BuNH2 adsorbed on dried amorphous SiO2, with strained, exposed Si and 1.4 free OH per nm² (coverage 0.69 per nm², intact) was studied in ωB97M-V//r²SCAN+rVV10 (remark: the same calculation in r2SCAN+rVV10 missed its lab check; one small patch, and a learned potential made the glass; the surface is metastable, as it has a lower form), where its ΔE_ads (negative means binding) equals -2.13 eV.